DFT results

Compound  System  Method  Remark  Initial-state O 1s core-level shift (CLS) from the mean O binding energy in the defect-free film [eV]  Initial-state oxygen 1s core-electron binding energy minus that of the same atom without the defect [eV]
amorphous InGaZnO4 (cooled at 270 K/ps)  O atom (bonded to 1 In, 1 Ga and 2 Zn; 3.85 Å from the defect) at interstitial H (charge -1; as H on metal; nearest metals Zn at 1.7 Å, In at 1.9 Å, Zn at 2.6 Å, Ga at 2.8 Å and Ga at 3.0 Å)  DFT (r2SCAN)  not checked against measurements; a learned potential made the glass; usually not the lowest form at this charge; without the cell's charged background, about 0.2 eV higher per unit of positive charge; with the core hole its sign may differ  -0.30  -0.03